DFT results

formula	space group	case	theory	calculated band gap [eV]	experiment
Hf3ZrC4	Cmmm, No. 65	+3% [100] uniaxial strain	rev-vdW-DF2	0.0	-
Sn2Ge2SeTe3	Pm	+1% biaxial strain in the (001) plane	PBE0@PBE	1.5	-
fluorite-type BaBr2	-	-	GW (G0W0 from PBE)	6.6	-
Sc3InN4	R-3m, No. 166	-	LAK	1.3	-
cristobalite-type BPO4	I-4	+1.5% biaxial strain in the (001) plane	HSE06@PBE	9.5	-
Y3TaO7	Cmme, No. 67	-	DFT-PBE	2.0	-
CdMgHg2STe3	Pm, No. 6	-	DFT-HSE06	0.7	-
TiO2	P42/nmc, No. 137	external pressure of 4 GPa	DFT-HSE06	4.0	TiO2 (anatase, I41/amd) at ambient pressure: band gap 3.2 eV (bulk)